DFT results

Pb3Au4La [No. 123] by TM (remark: doubtful) => density of states within about 0.2 eV of the Fermi level 0.343 states/eV per atom
Bi5Zr3In [No. 191] by rMS-RPBEl (remark: doubtful) => density of states within about 0.2 eV of the Fermi level 0.654 states/eV per atom
Pt4Mn3Fe [I4/mmm] by r2SCAN (remark: not the ground state) => density of states within about 0.2 eV of the Fermi level 0.397 states/eV per atom, spin polarisation near the Fermi level -42.57 %, shear modulus (Hill average) 76.28 GPa, Young's modulus (Hill average) 201.1 GPa, elastic constant C11 308.8 GPa, elastic constant C12 85.45 GPa
WGeO4 [No. 123] by LAK => density of states within about 0.2 eV of the Fermi level 0.583 states/eV per atom
CuCd5 [No. 65], under 8 GPa by PBEsol => density of states within about 0.2 eV of the Fermi level 0.321 states/eV per atom
Ni5IrTaTi [No. 25], -1.5% biaxial strain parallel to (010) by mBEEF (remark: doubtful: the average over energy may be far from the value at the Fermi level itself, and can even change the other way) => density of states within about 0.2 eV of the Fermi level 0.323 states/eV per atom
trinickel carbide (Ni3C) [No. 182], +0.75% biaxial strain parallel to (10-10) by r²SCAN+rVV10 => density of states within about 0.2 eV of the Fermi level 0.617 states/eV per atom
BiUTe [No. 129], +1% biaxial strain parallel to (001) by PBEsol => density of states within about 0.2 eV of the Fermi level 2.547 states/eV per atom, spin polarisation near the Fermi level 89.76 %, largest spin moment on one atom 2.515 μB, energy relative to the unstrained cell 3.207 meV/atom, mean in-plane stress, positive in tension 1.698 GPa
MoW6Ta [No. 123] by HSE12s => density of states within about 0.2 eV of the Fermi level 0.304 states/eV per atom
VRh [Cmmm], -1.5% uniaxial strain along [010] by r2SCAN => density of states within about 0.2 eV of the Fermi level 0.634 states/eV per atom, mean Fermi velocity 3.017 10⁵ m/s, energy relative to the unstrained cell 2.579 meV/atom, uniaxial stress, positive in tension -3.780 GPa
CrIr3 [Pm-3m], -0.75% uniaxial strain along [111] by LDA => density of states within about 0.2 eV of the Fermi level 0.730 states/eV per atom, mean Fermi velocity 5.649 10⁵ m/s, spin polarisation near the Fermi level 33.80 %, largest spin moment on one atom 1.313 μB, energy relative to the unstrained cell 1.738 meV/atom, uniaxial stress, positive in tension -5.518 GPa
PbCd2SiAs4 [No. 121] by MS0 => density of states within about 0.2 eV of the Fermi level 0.170 states/eV per atom
Cu3Au-type Cu3Pd, +0.75% axial strain in the [110] direction by r2SCAN (remark: doubtful: the k-mesh, or the interpolation on it, may be too coarse) => density of states within about 0.2 eV of the Fermi level 0.361 states/eV per atom, mean Fermi velocity 7.287 10⁵ m/s
Sc2Pd2Pb [P4/mbm], +3% biaxial strain in the (110) plane, other dimensions held by PBEsol => density of states within about 0.2 eV of the Fermi level 0.562 states/eV per atom, energy relative to the unstrained cell 22.91 meV/atom, mean in-plane stress, positive in tension 5.926 GPa
strontium zincate (SrZnO2) [No. 123] by v2-sregTM => density of states within about 0.2 eV of the Fermi level 0.087 states/eV per atom
Pt2Pu2Ge [No. 127] by LDA (remark: not the ground state) => density of states within about 0.2 eV of the Fermi level 2.769 states/eV per atom, spin polarisation near the Fermi level 84.73 %, largest spin moment on one atom 4.529 μB